formula & symmetry & system & theory & remark & result \\
\hline
a-SiO₂ with a surface OH coverage of 4.1 per nm² & - & reaction C4H10O3P* + H2 → BuPO3H2 + H* at a full inhibitor layer of butylphosphonic acid (bound by BuPO3H2 + OH* → PC4H10O3* + H2O; 3.4 per nm²), 1.45 nm² cell, gas at 10 Pa & transition-state theory on optB88-vdW//r²SCAN+rVV10 & r2SCAN+rVV10 missed its lab check on layers' densities and losses; one patch of a glass that a learned potential made; the loss may only thin the layer; the slab has a lower form & log10 of the net rate per site in s⁻¹, ignoring competing reactions (150 °C) -16.7; log10 of the net rate per site in s⁻¹, ignoring competing reactions (250 °C) -12.9; log10 of the net rate per site in s⁻¹, ignoring competing reactions (350 °C) -10.7; log10 of the net rate per site in s⁻¹, ignoring competing reactions (450 °C) -9.1 \\
parallel bilayer of CdI2-type CaCl2 on InSe midway between AbbA BcA and AbbA CaB stacking & - & sites lettered from the bottom, anions in capitals, strained to a common lattice & rev-vdW-DF2 & not checked against measurements & electrostatic potential step (vacuum above minus below) 90.5 mV \\
bare (110)-oriented tungsten surface & - & C atom (in C8H8O2Ru; bonded to O and Ru, and to 3 W of the surface; one of 2 alike) of reacted tricarbonyl(1,3-cyclohexadiene)ruthenium (split into C8H8O2Ru (on W) and CO (on W)), coverage 0.88 per nm² & r²SCAN ΔSCF on r²SCAN+rVV10 geometries & its lab check passed, but had no case like this; other products may be lower & core-level C 1s binding energy (from the Fermi level, calibrated to one measured line) 284.53 eV \\
β-Ga2O3 & C2/m & interstitial O next to interstitial O, charge +2, at a 3-fold site of O, C1 symmetry & r²SCAN & - & mean distance from O to 2 O neighbours (for the other of the defect's two O) 1.424 Å; mean distance from O to 2 O neighbours (for one of the defect's two O) 1.424 Å; net spin moment 0 μB \\
the reaction CH3CH2CH3* → CH3CH2CH2* + H* on Hf/N-terminated HfN(100) & - & - & r²SCAN+rVV10//rev-vdW-DF2 & not checked against measurements; the program warned about an electronic state & reaction energy (each species adsorbed separately) -0.42 eV \\
HfZrO₄ & #7 & substitutional N on the O site paired with substitutional Si on the Hf site, polar orthorhombic phase, Hf and Zr in alternate (001) planes, charge -1, on the O site with 2 Hf at 2.12 to 2.24 Å and 2 Zr at 2.15 to 2.26 Å, atom: N with 1 Si at 1.67 Å, 2 Zr at 2.21 to 2.27 Å and 1 Hf at 2.23 Å, part of the defect & r²SCAN ΔSCF & such values missed their lab check & core-level N 1s binding-energy shift (relative to N on O's site at charge -1) 0.78 eV; initial-state part of the N 1s shift (relative to N on O's site at charge -1) 0.49 eV; final-state (screening) part of the N 1s shift (relative to N on O's site at charge -1) 0.29 eV \\
C₆H₆(ads) on Ru(0001) & - & 1.02 nm² cell & RPBE//rev-vdW-DF2 & not checked against measurements; a forced packing, past saturation & mean adsorption energy per adsorbate (negative if bound) (3.9 per nm²) 1.98 eV \\
Rh(111) + adatom & - & reaction RhCl2(PMe3)2* → RhCl2(PMe3)2(g) at the added Rh atom (originally bonded to 3 Rh), 1.55 nm² cell & RPBE//r²SCAN+rVV10 & not checked against measurements; a state may be metastable; its electronic state is in doubt; r2SCAN+rVV10's magnetism here may be an artefact & desorption energy of the etch product 1.23 eV \\
amorphous In-Ga-Zn oxide (In:Ga:Zn = 1:1:2) & - & O atom (neighbours Ga at 1.91 Å (which has 4 O), Zn at 1.98 Å (4 O), Zn at 2.11 Å (4 O), In at 2.45 Å (6 O), Zn at 2.45 Å (4 O)), defect-free, quenched sample 3, rearranged to a lower form, 1 eV broadening, energy scale calibrated to ZnO's measured peak & r²SCAN with a full core hole & such values missed their lab check; a learned potential made the glass & onset of the O K-edge absorption (where the cross-section reaches 0.25 Mb) 532.29 eV; centroid of the O K-edge absorption (over 528 to 548 eV) 538.18 eV; peak energy of the O K-edge absorption (1st of 2 peaks) 533.5 eV; peak energy of the O K-edge absorption (2nd of 2 peaks) 536.0 eV \\
the sublimation 1/2 Ga2(C7H17N2O)2(Me)4(s) → GaC9H23N2O(g) (C7H17N2O has SMILES CN(C)CC([O-])CN(C)C) & - & molecular crystal, space group P-1, 1 formula unit per primitive cell, hypothetical packing copied from the In analogue, an ordered model of a disordered crystal & r²SCAN+rVV10//rev-vdW-DF2 & the same calculation in rev-vdW-DF2 missed its lab check on differences between like compounds & static sublimation energy (no vibrations) 126.0 kJ/mol; sublimation enthalpy at 298 K (estimated as the static energy minus 2RT) 121.1 kJ/mol \\
gaseous RhOF2⁺ & - & cation of: difluorooxorhodium & ωB97M-V//ωB97X-D3(BJ) & a ground state's spin is unsure & ground-state spin multiplicity 1 \\
a-Al₂O₃ with a surface OH coverage of 7.2 per nm² & - & reaction O-H* + Ru(tmm)(CO)3 → O-Ru(CO)3(tmm·H)* (Ru(tmm)(CO)3 = tricarbonyl(trimethylenemethane)ruthenium) at a full inhibitor layer of acetic acid (bound by AcOH + OH* → C2H3O2* + H2O; 5.4 per nm²), less one molecule per cell,, 1.11 nm² cell, gas at 10 Pa & transition-state theory on HSE06-D3(BJ)//r²SCAN+rVV10 & not checked against measurements; one patch of a glass that a learned potential made; the reference layer relaxed to a lower form; the slab has a lower form; with estimated vibrations & log10 of the rate constant of the reaction from the adsorbed state in s⁻¹ (250 °C) -6.0 \\
Mn on the Ru site at the coincidence interface between RuAl(110) and Ti-terminated TiN(111) & - & one solute atom per 1.64 nm², matched at 13:21 surface cells, rotated by 11.3°, TiN strained by 1.7% and -1.2% & r²SCAN & not checked against measurements; an idealized interface, with no sites tried inside the TiN; the conductor would break within itself first & free-surface segregation energy from a substitutional site in bulk RuAl (negative if bound) (solute on the RuAl fracture surface) -0.55 eV \\
the gas-phase reaction HfI4 + SiH3OSiOSiH3 → Hf(SiI(OSiH3)2)I3 & - & second reactant: a molecular model of a twofold Si, which is a silylene; surface modeled: silica & r²SCAN-D4 on a saddle from the learned potential OrbMol-v2 & not checked against measurements; DFT didn't confirm this saddle & transition-state electronic energy relative to the separated reactants (singlet path) -87.6 kJ/mol \\
Ca2MgPt2 & Immm & r2SCAN structure, axes a < b < c & PBEsol + Boltzmann transport with a constant mean free path & not checked against measurements & transverse orbital magnetoresistance Δρ/ρ (averaged over three axes, with field times mean free path at 100 T nm) 1.2 %; transverse orbital magnetoresistance Δρ/ρ (averaged over three axes, with field times mean free path at 1000 T nm) 32 %; longitudinal orbital magnetoresistance Δρ/ρ (averaged over three axes, with field times mean free path at 100 T nm) 0.59 %; longitudinal orbital magnetoresistance Δρ/ρ (averaged over three axes, with field times mean free path at 1000 T nm) 13 % \\
subsurface interstitial O under the Si-terminated MnP-type RhSi(011) surface & - & axes b < a < c, 1.3 O atoms/nm², most stable site 2.15 to 4.3 Å deep & rev-vdW-DF2 & a whole plane shifted sideways, so it may depend on the slab's size & vibrational frequency of O in the fixed host (lowest of three modes) 227 cm⁻¹; vibrational frequency of O in the fixed host (middle of three modes) 309 cm⁻¹; vibrational frequency of O in the fixed host (highest of three modes) 719 cm⁻¹ \\
two-atom system of uncharged Sr and Ag in free space & - & lowest electronic state found, head-on collision, by centre-of-mass energy & scalar-relativistic LDA & not checked against measurements & distance of closest approach (at 1 eV) 2.049 Å; distance of closest approach (at 3 eV) 1.910 Å; distance of closest approach (at 10 eV) 1.679 Å; distance of closest approach (at 30 eV) 1.430 Å; distance of closest approach (at 100 eV) 1.150 Å; distance of closest approach (at 300 eV) 0.915 Å \\
wet-etch step in which aqueous OH⁻ breaks the Si-Ge bond of the SiGe cluster model SiH(SiH₃)₂-GeH₃ & - & 3 further explicit waters, etchant at 1 mol/L, associative path & ωB97M-V/SMD//B3LYP-D4 & this method missed its lab check; ωB97M-V's barriers for Ge and SiGe are far above those from measured etch rates & Gibbs energy barrier at 25 °C (largest rise from the reactants or any minimum reached first) 56.8 kJ/mol; log10 of the Eyring rate per bond in s⁻¹ (25 °C, 1 mol/L of etchant) 2.8; log10 of the second-order Eyring rate constant per bond in L mol⁻¹ s⁻¹ (25 °C, dilute limit) 2.8 \\
cyclo[C(CCH)CCHCHCH] adsorbed on Al/Ni-terminated NiAl(110) & - & - & r²SCAN+rVV10//rev-vdW-DF2 & the same calculation in rev-vdW-DF2 missed its lab check & formation energy (against CH4(g) and H2(g)) 9.96 eV \\
2H-MoS2 & P63/mmc & interstitial O, with the pure elements as reservoirs & r²SCAN+rVV10 with HSE06 band edges & a lower state may be missing; not checked against measurements & formation energy with Fermi level in mid gap -0.18 eV; most stable charge with Fermi level in mid gap 0.00 e \\
CH₂CH(CH₂)O(a) → CH₂CHCH₂(a) + O(a) on the Mo(321) facet & - & - & RPBE//rev-vdW-DF2 & - & activation barrier from the adsorbed reactant 0.17 eV \\
interstitial La in amorphous TiO₂ & - & Fermi level at mid-gap & HSE06 on r²SCAN geometries & not checked against measurements; a learned potential made the glass & most stable charge state 3 e \\
interstitial hydrogen near the interface between amorphous Al₂O₃ and the underlying amorphous In₃GaZn₂O₈ & - & 0.5 Å into the amorphous In3GaZn2O8 from interface 1, bonded to 1 O at charge +1, bonded to 1 Ga + 1 Zn at charge -1 & HSE06 & one site in one model; one charge is only metastable; this method missed its lab check; includes rebonding & mass-weighted displacement ΔQ between the charge states (+1/0) 5.0 amu^½ Å \\
Ag substituting for one Ir atom at a depth of 3.8 Å in Ir(100) & - & - & r²SCAN+rVV10 on rescaled rev-vdW-DF2 geometries & the same calculation in rev-vdW-DF2 missed its lab check on pure metals; the real surface reconstructs, unlike this one & substitution energy (Ag taken from solid Ag, Ir returned to solid Ir) 1.41 eV \\